Calculated properties

[GW (G₀W₀@r2SCAN)] tetragonal Al4CON2 (I-42m): computed bandgap = 3.70 eV
[r²SCAN] monoclinic Sc3Ga2Al6Ge(22-1) slab (C2/m): work function = 4.26 eV
[r²SCAN] tetragonal KCo2Ge2 (I4/mmm): D_calc = 5.18 g/cm3, ΔE vs. competing phases = 166 meV per atom, crystal binding energy relative to isolated atoms = 3.60 eV atom⁻¹, DOS at the Fermi level = 0.61 per eV per atom
[r2SCAN+rVV10] orthorhombic Sr2LaSi5 (Cmcm): width of the photon-energy range with indefinite permittivity = 0.00 eV, CIELAB chroma = 17, lightness in CIE L*a*b* colour space = 65, CIELAB red–green component = 17, b* (yellowness/blueness) = -4, lowest of the three principal plasma energies = 2.16 eV
[r2SCAN+U] orthorhombic Ti3O4 (Cmc21): D_calc = 4.77 g/cm3, ΔE vs. competing phases = 7 meV per atom
[r2SCAN, of the electrons alone, at long wavelengths] orthorhombic CsNaCaI3Br (Pnma): n = 1.756, birefringence Δn = 0.019
[r2SCAN+rVV10] Hf(SeO3)2 (P-3): lowest Γ-point optical vibrational wavenumber = 72 cm⁻¹, highest Γ-point phonon frequency including LO–TO splitting = 943 cm⁻¹
[r²SCAN] tetragonal CaLa5In2 (I4/mmm): E_form = -0.36 eV atom⁻¹
[r²SCAN] CaNb2CN2 (P-3m1): V/N = 11.8 Å3/atom
[r²SCAN] β-cadmium orthotellurate(11-20) slab: surface energy σ = 0.94 J m-2
[r²SCAN] rhombohedral Zr2S3Cl (R-3m): Fermi velocity (RMS average) = 3.19 10⁵ m/s, plasma frequency along the a axis = 2.75 eV, plasma energy along the b direction = 2.75 eV, c-axis plasma energy ħω_p = 1.95 eV
[r2SCAN+rVV10] orthorhombic ordered Mg0.5Cd0.5Sb2 (F222): V/N = 31.1 Å3/atom